Within HSE06, the PtCu6(10-11) surface [R-3, No. 148] (12.9 Å thin film) is found to have a near-Fermi-level density of states (DOS, window half-width ≈ 0.2 eV) of 0.246 states/eV per atom.
the CaIr2Zn4(101) surface [I4/mmm, No. 139] (12.3 Å thin film) was studied in HSEsol, where its near-Fermi-level density of states (DOS, window half-width ≈ 0.2 eV) equals 0.390 states/eV per atom.